r²SCAN+rVV10 gives Ni_Cu in Sc2Rh5CuB2 (P4/mbm) (1 out of 4) a substitution energy E$_{sub}$ of 0.36 eV. DFT-LDA predicts that $\mathrm{P_{As}}$ in TeAsI (C2/m) (1 out of 12) (remark: doubtful: it includes the strain energy of another functional's geometry) has a substitution energy E$_{sub}$ of 0.44 eV. DFT (PBEsol) gives $\mathrm{Na_{Ga}}$ in chalcopyrite AgGaS$_{2}$ (I-42d) (1 out of 10) a substitution energy E$_{sub}$ of 1.79 eV. DFT (PBEsol) predicts that Zn substituting for Cu in CuHg2GaTe4 (I-4) (1 in 5) (remark: doubtful) has a substitution energy E$_{sub}$ of -0.21 eV. r2SCAN meta-GGA gives Pb substituting for Y in YAlO3 (Pnma) (1 in 8) a substitution energy E$_{sub}$ of 8.13 eV. HSE06 hybrid DFT gives $\mathrm{Hg_{In}}$ (12-fold site) in LaFeIn$_{5}$ (P4/mmm) (1 out of 20) (remark: not the ground state; doubtful: it includes the strain energy of another functional's geometry) a substitution energy E$_{sub}$ of -0.15 eV. PET-MAD-S 1.6 (machine-learned potential) predicts that La substituting for Y in YRh3Cu2 (P6/mmm) (1 in 6) has a substitution energy E$_{sub}$ of -0.29 eV. MACE-MPA-0+D3(BJ) (machine-learned potential) gives $\mathrm{S_{O}}$ (site 2 of 3) in Pb$_{3}$Hf$_{2}$SnO$_{9}$ (P3m1) (1 out of 18) a substitution energy E$_{sub}$ of 3.02 eV. HSE06 hybrid DFT predicts that $\mathrm{In_{Ti}}$ in MoSi2-type Ti$_{2}$Pd (1 out of 18) (remark: doubtful: it includes the strain energy of another functional's geometry) has a substitution energy E$_{sub}$ of 0.27 eV. DFT (PBEsol) gives $\mathrm{Re_{W}}$ in alpha-W (1 out of 32) a substitution energy E$_{sub}$ of 0.20 eV. DFT (PBEsol) predicts that Zr substituting for Ti in CaTiSb2 (R-3m) (1 in 7) has a substitution energy E$_{sub}$ of -0.56 eV. HSE06 hybrid DFT predicts that $\mathrm{Ag_{Te}}$ (site 2 of 5) in Ga$_{7}$Te$_{10}$ (R32) (1 out of 20) (remark: doubtful) has a substitution energy E$_{sub}$ of 1.86 eV. MACE-MPA-0 (machine-learned potential) predicts that $\mathrm{Cu_{Ni}}$ in CaYNi$_{2}$As$_{2}$ (P6$_{3}$/mmc) (1 out of 12) has a substitution energy E$_{sub}$ of 0.23 eV. DFT (PBEsol) predicts that Sb substituting for Fe (next to 8 Fe) in Fe3Al (Fm-3m) (1 in 24) has a substitution energy E$_{sub}$ of 1.16 eV. r2SCAN meta-GGA gives $\mathrm{P_{N}}$ (4-fold site) in LaZrTaN$_{3}$ (P2$_{1}$/m) (1 out of 12) a substitution energy E$_{sub}$ of 2.43 eV. MS0 predicts that C_Zn in stannite CZGS (1 out of 5) (remark: doubtful: it includes the strain energy of another functional's geometry) has a substitution energy E$_{sub}$ of 6.72 eV. MACE-MPA-0 (machine-learned potential) predicts that $\mathrm{O_{N}}$ (site 3 of 3) in Ga$_{4}$Al$_{2}$N$_{5}$P (R3) (1 out of 10) has a substitution energy E$_{sub}$ of -2.34 eV. DFT (PBEsol) predicts that $\mathrm{Sb_{Pt}}$ in a sheet of HfSnPtS$_{6}$ (1 out of 4) has a substitution energy E$_{sub}$ of 0.79 eV. DFT (PBEsol) gives $\mathrm{C_{N}}$ (site 5 of 6) in BaWN$_{3}$ (P1) (1 out of 18) a substitution energy E$_{sub}$ of 1.51 eV. SevenNet-0 (machine-learned potential) predicts that $\mathrm{Si_{Sb}}$ (site 3 of 3) in ordered InAs$_{0.5}$Sb$_{0.5}$ (Pm) (1 out of 6) has a substitution energy E$_{sub}$ of 0.74 eV. AM05 predicts that Al substituting for Pt in L12 PtNi3 (Pm-3m) (1 in 8) (remark: doubtful: it includes the strain energy of another functional's geometry) has a substitution energy E$_{sub}$ of -1.32 eV. HSE06 hybrid DFT predicts that $\mathrm{Se_{Te}}$ (6-fold site) in Nb$_{3}$Te$_{4}$ (P6$_{3}$/m) (1 out of 16) has a substitution energy E$_{sub}$ of -0.63 eV. DFT-LDA gives $\mathrm{Al_{Mg}}$ (6-fold site) in Mg$_{3}$Nb$_{6}$O$_{11}$ (P-3m1) (1 out of 6) (remark: doubtful: it includes the strain energy of another functional's geometry) a substitution energy E$_{sub}$ of 0.27 eV. HSE06 hybrid DFT gives $\mathrm{Sr_{Ba}}$ in BaC$_{2}$ (C2/c) (1 out of 8) a substitution energy E$_{sub}$ of -0.01 eV.